Simulation summary

Ba2Ca3Si7 [P-62m]
functional: DFT (r2SCAN)
free-carrier plasma energy without interband screening: 2.34 eV
lowest of the three principal unscreened plasma energies: 1.01 eV
lowest plasmon energy: 12.27 eV
solar absorptance at zero transmittance: 58 %
daylight transmittance of a 10 nm film: 36 %
hyperbolic bandwidth: 0.20 eV

WCo7 [Fm-3m]
functional: DFT (r2SCAN)
free-carrier plasma energy without interband screening: 4.33 eV
lowest plasmon energy: 12.10 eV
plasmonic quality factor −ε_1/ε_2 at 633 nm: 0.13
solar absorptance at zero transmittance: 33 %
daylight transmittance of a 10 nm film: 10 %
average imaginary part of the interband relative permittivity (800–2500 nm): 58

YAuSi3 [P2/m]
functional: DFT (r2SCAN)
free-carrier plasma energy without interband screening: 3.62 eV
lowest of the three principal unscreened plasma energies: 2.17 eV
lowest plasmon energy: 16.11 eV
solar absorptance at zero transmittance: 45 %
daylight transmittance of a 10 nm film: 21 %
hyperbolic bandwidth: 0.00 eV

Sc5AgZn4 [P4/mmm]
functional: DFT (r2SCAN)
free-carrier plasma energy without interband screening: 4.17 eV
lowest of the three principal unscreened plasma energies: 3.74 eV
lowest plasmon energy: 12.80 eV
solar absorptance at zero transmittance: 47 %
daylight transmittance of a 10 nm film: 32 %
hyperbolic bandwidth: 0.00 eV